Calculations on ordered Hf0.5Ti0.5IrSi2 (space group Pm, No. 6) (external pressure of 4.5 GPa) with DFT-r2SCAN yield a longest center-to-vertex distance in the Hf coordination polyhedron of 2.981 Å and a relative volume change of -2.448 %.
Calculations on BaTiTe3 (space group P63/mmc) (-2% biaxial strain in the (0001) plane) with DFT-r2SCAN yield a volume of 31.7 A^3/atom.